First-principles data

reaction of H2O2 with SiH2(OH)(SnH3) in water to give H2O and SiH2(OH)(OSnH3), purely implicit solvation in pure water, undissociated molecules at 1 M | ωB97M-V/C-PCM//B3LYP-D4 (remark: checked against only a few measurements) | free energy of reaction ΔG_r (T = 25 °C): -451.0 kJ mol⁻¹
aqueous H2O + Ge(OH)3(NHGe(OH)3) reaction that gives Ge(OH)3(NH2) + Ge(OH)4, purely implicit solvation in pure water, undissociated molecules at 1 M | ωB97M-V/SMD//B3LYP-D4 (remark: checked against only a few measurements) | free energy of reaction ΔG_r (T = 25 °C): -22.6 kJ mol⁻¹ | Δ_rE (electronic): -1.1 kJ mol⁻¹
aqueous-phase reaction of Ga(OH)2(OGaF(OH)(H2O))(H2O) with H2O to give GaF(OH)2(H2O) and Ga(OH)3(H2O), purely implicit solvation in pure water, undissociated molecules at 1 M | ωB97M-V/SMD//B3LYP-D4 (remark: checked against only a few measurements) | free energy of reaction ΔG_r (T = 25 °C): 33.9 kJ mol⁻¹ | Δ_rE (electronic): 61.0 kJ mol⁻¹
reaction of H2O with Si(OH)3(SiH3) in water to give Si(OH)4 and SiH4, purely implicit solvation in pure water, undissociated molecules at 1 M | ωB97M-V/C-PCM//B3LYP-D4 (remark: checked against only a few measurements) | free energy of reaction ΔG_r (T = 25 °C): -133.7 kJ mol⁻¹
reaction of Si(CH3)3(OSiH3) with NH3 in water to give Si(CH3)3(NH2) and SiH3(OH), purely implicit solvation in pure water, undissociated molecules at 1 M | PBE0-D3(BJ)/SMD//B3LYP-D4 (remark: checked against only a few measurements) | free energy of reaction ΔG_r (T = 25 °C): 57.9 kJ mol⁻¹
the aqueous reaction HCl + Si(NH2)(NHSiH3)3 → NH3 + SiCl(NHSiH3)3, undissociated molecules at 1 mol/L in pure water, no explicit solvent | ωB97M-V/C-PCM//B3LYP-D4 (remark: checked against only a few measurements) | free energy of reaction ΔG_r (T = 25 °C): -47.2 kJ mol⁻¹
aqueous reaction H3PO4 + Sc(OH)2(OSc(OH)2(H2O))(H2O) → Sc(OH)2(OP(O)(OH)2)(H2O) + Sc(OH)3(H2O), purely implicit solvation in pure water, undissociated molecules at 1 M | DLPNO-CCSD(T)/CBS//B3LYP-D4 plus ωB97M-V/SMD solvation (remark: checked against only a few measurements) | free energy of reaction ΔG_r (T = 25 °C): -23.5 kJ mol⁻¹
reaction of Si(NH2)(NHSiH3)3 with H2SO4 in aqueous solution to form NH3 and Si(NHSiH3)3(OS(O)2(OH)), purely implicit solvation in pure water, undissociated molecules at 1 M | LC-ωPBE-D3(BJ)/SMD//B3LYP-D4 (remark: checked against only a few measurements) | free energy of reaction ΔG_r (T = 25 °C): -81.8 kJ mol⁻¹
reaction of H3PO4 with GaCl2(NH2)(H2O) in aqueous solution to form NH3 and P(O)(OH)2(OGaCl2(H2O)), purely implicit solvation in pure water, undissociated molecules at 1 M | DLPNO-CCSD(T)/CBS//B3LYP-D4 plus ωB97M-V/SMD solvation (remark: checked against only a few measurements) | free energy of reaction ΔG_r (T = 25 °C): 22.6 kJ mol⁻¹
reaction of H2O with GeH(OH)(SiH3)2 in water to give GeH(OH)2(SiH3) and SiH4, purely implicit solvation in pure water, undissociated molecules at 1 M | ωB97M-V/SMD//B3LYP-D4 (remark: checked against only a few measurements) | free energy of reaction ΔG_r (T = 25 °C): -33.1 kJ mol⁻¹ | Δ_rE (electronic): -15.3 kJ mol⁻¹
aqueous HCl + Si(NH2)3(N(SiH3)2) reaction that gives SiCl(NH2)3 + SiH3(NHSiH3), purely implicit solvation in pure water, undissociated molecules at 1 M | ωB97M-V/SMD//B3LYP-D4 (remark: checked against only a few measurements) | free energy of reaction ΔG_r (T = 25 °C): -44.9 kJ mol⁻¹ | Δ_rE (electronic): -30.4 kJ mol⁻¹
aqueous reaction CH3C(O)OOH + H8OSi4 (SMILES O[SiH]1[SiH2][SiH2][SiH2]1) → CH3COOH + H8O2Si4 (SMILES O[SiH]1O[SiH2][SiH2][SiH2]1), purely implicit solvation in pure water, undissociated molecules at 1 M | PBE0-D3(BJ)/SMD//B3LYP-D4 (remark: checked against only a few measurements) | free energy of reaction ΔG_r (T = 25 °C): -524.1 kJ mol⁻¹
aqueous reaction H3PO4 + [Si(O)(OH)2(OSiH3)]⁻ → [Si(O)(OH)2(OP(O)(OH)2)]⁻ + SiH3(OH), purely implicit solvation in pure water, undissociated molecules at 1 M | ωB97M-V/SMD//B3LYP-D4 (remark: checked against only a few measurements) | free energy of reaction ΔG_r (T = 25 °C): -71.9 kJ mol⁻¹ | Δ_rE (electronic): -77.3 kJ mol⁻¹
the aqueous reaction H2O2 + Hf(NH2)3(NHHf(NH2)3) → Hf(NH2)4 + Hf(NH2)3(OOH), undissociated molecules at 1 mol/L in pure water, no explicit solvent | ωB97M-V/C-PCM//B3LYP-D4 (remark: checked against only a few measurements) | free energy of reaction ΔG_r (T = 25 °C): -62.5 kJ mol⁻¹
aqueous HF + Si(OH)3(OIn(OH)2(H2O)) reaction that gives Si(OH)4 + InF(OH)2(H2O), purely implicit solvation in pure water, undissociated molecules at 1 M | ωB97M-V/C-PCM//B3LYP-D4 (remark: checked against only a few measurements) | free energy of reaction ΔG_r (T = 25 °C): -22.4 kJ mol⁻¹
the aqueous reaction H3PO4 + Si(OH)3(OSi(OH)2(NHSiH3)) → SiH3(NH2) + Si(OH)2(OSi(OH)3)(OP(O)(OH)2), undissociated molecules at 1 mol/L in pure water, no explicit solvent | ωB97M-V/C-PCM//B3LYP-D4 (remark: checked against only a few measurements) | free energy of reaction ΔG_r (T = 25 °C): -47.7 kJ mol⁻¹